reaction Ni(C₂H₅)Cl* + H* → NiCl* + C₂H₆* on Al-terminated NiAl(100) / rev-vdW-DF2 (remark: this method missed its lab check) / activation barrier with respect to the separately adsorbed reactants: 1.01 eV
reaction Zr(CH₃)Cl₃* + H* → ZrCl₃* + CH₄* on Al-terminated D023-ZrAl₃(110) / r2SCAN+rVV10//rev-vdW-DF2 (remark: the same calculation in rev-vdW-DF2 missed its lab check) / activation barrier with respect to the separately adsorbed reactants: 1.01 eV
HfNBr₂* + H* → HfNBr* + HBr* on HfN(100) (Hf/N termination) / RPBE//rev-vdW-DF2 (remark: freeing the products takes more than this barrier; a much lower path may exist; the path's real top is probably higher; only an estimate, as no saddle converged; a reactant or product has no intact minimum) / activation barrier with respect to the separately adsorbed reactants: 3.18 eV
CHCHCHCHCO + O → CCHCHCHCO + OH reaction with all species adsorbed on Pt(111) / RPBE//rev-vdW-DF2 / activation barrier with respect to the separately adsorbed reactants: 1.49 eV
reaction Si2H6* + Cl* → SiH3SiH2* + HCl* on Si-terminated PtSi(011) (axes b < a < c) precovered with 6.3 Cl per nm², 1.58 nm² cell / r2SCAN+rVV10//rev-vdW-DF2 (remark: the same calculation in rev-vdW-DF2 missed its lab check on clean surfaces' barriers; the layer rearranges into a higher form than its reference, and a lower one may exist; the barrier may be too high, as the path starts above the reactants' lowest state; the surface itself rearranges) / activation barrier with respect to the separately adsorbed reactants: 1.66 eV
CH₃N(CH)CH₂CH(CH₃)O + O → CH₃N(C)CH₂CH(CH₃)O + OH reaction with all species adsorbed on Ni(111) / rev-vdW-DF2 (remark: this method missed its lab check; only an estimate, as no saddle converged) / activation barrier with respect to the separately adsorbed reactants: 0.67 eV
reaction Ir(EtCp)(chd)* + O* → Ir(chd)* + cyclo[C(CH2CH3)(O)CHCHCHCH]* on Ir(111) precovered with 5.0 O per nm², 1.61 nm² cell, chd: 1,3-cyclohexadiene / optB88-vdW//rev-vdW-DF2 (remark: the same calculation in rev-vdW-DF2 missed its lab check on clean surfaces' barriers; an adsorbed state may be short-lived; the path may rise further; only an estimate, as no saddle converged) / activation barrier with respect to the separately adsorbed reactants: 1.24 eV
the reaction SiCl* + H* → HCl* + Si* on Ni/Si-terminated NiSi(010) (axes b < a < c) / r2SCAN+rVV10//rev-vdW-DF2 (remark: the same calculation in rev-vdW-DF2 missed its lab check; only an estimate, as no saddle converged; the top lies below the separated reactants or products) / activation barrier with respect to the separately adsorbed reactants: 1.58 eV